Calculated properties

| Crystal | Symmetry | Functional | Hole mass (harmonic mean over directions) [m_e] |
|---|---|---|---|
| PbZn₄SeTe₄ | R3m | DFT-PBEsol | 0.317 |